HSE06 predicts that Pb substituting for Sn (next to 4 S and 2 Se) in a sheet of HfSn2S3Se3 (10% Pb) has an E_vac − E_CBM of 5.63 eV. CHGNet 0.3.0 (machine-learned potential) gives N2 S1 Th2 [P-3m1] an average volume per atom of 19.7 Å³ per atom. r2SCAN+SOC gives a neutral interstitial C atom in niobium indium antimonide (Nb₁₂InSb₃) [Pmmm] (supercell size: 32 atoms) (remark: doubtful: the average over energy may be far from the value at the Fermi level itself, and can even change the other way) a D(E) averaged from about 0.4 eV below to about 0.4 eV above EF of 0.656 states/eV per atom. r2SCAN predicts that Ge substituting for As in manganese arsenide (Mn₃As) [P2₁/m] (1 in every 8 substituted) (remark: doubtful: the cells may be in different spin or electronic states, so their differences needn't come from the stated change) has a D(E) averaged from about 0.4 eV below to about 0.4 eV above EF of 0.465 states/eV per atom, a degree of spin polarisation around EF of -7.08 % and a total spin moment per cell of 9.227 μB.